When C_i diffusion in titanium aluminide (TiAl) (#123) is calculated with r²SCAN+rVV10 on rescaled r²SCAN geometries (remark: not checked against measurements; run without spin, though r2SCAN would give the crystal moments; reaching this path from the most stable site may cost more), the activation energy for migration in the (001) plane neglecting zero-point energy is 2.53 eV and the diffusion barrier in the (001) plane with r2SCAN zero-point correction is 2.50 eV.
We ran PBEsol on HSE06 geometries on the titanium interstitial in beta-silicon nitride (charge 0, spin 1, about Ci symmetry, nucleus: Si with 4 N at 1.73 to 1.74 Å, 3.47 Å from the atom with the most spin, mean of 2 alike, the lower in isotropic coupling's size of 2 such) (remark: this charge is never the stable one) and found that its integrated spin magnetization in the atom's Voronoi volume is 0.003 electrons.
When the reaction O-H* + Hf(NMe2)4 → O-Hf(NMe2)3* + HNMe2 (Hf(NMe2)4 = tetrakis(dimethylamido)hafnium) at a full inhibitor layer of chlorotrimethylsilane (bound by SiMe3Cl + H* → SiC3H9* + HCl; 2.5 per nm²) on amorphous HfO2 with 6.7×10¹⁴ OH/cm² (in-plane cell area 1.19 nm², pressure of the gas 10 Pa) is calculated with transition-state theory on rev-vdW-DF2//r²SCAN+rVV10 (remark: not checked against measurements; a surface atom is drawn up, over an unknown barrier; from a constrained structure, not a true saddle; one patch of a glass that a learned potential made; the true top may be higher; with estimated vibrations), the Arrhenius activation energy of the reaction from the adsorbed state at 250 °C is 1.56 eV, the log10 of the first-order rate constant for reaction of the adsorbed species, in s⁻¹, at 250 °C is -5.2, the decadic logarithm of the reverse reaction rate constant, k in s⁻¹, at 250 °C is 4.7 and the log10 of the reaction probability at 250 °C is -18.3.
We ran RPBE ΔSCF on r²SCAN+rVV10 geometries on a C atom (in C2H5; bonded to 2 H and C, and to 3 W of the surface) of reacted EtI (split into C2H5 (on W) and I (on W)) on adsorbate-free W (110) facet (adsorbed at an areal density of 0.88/nm²) (remark: its lab check passed, but had no case like this; other products may be lower) and found that its C 1s BE (vs. EF, one-point calibration to experiment) is 284.99 eV.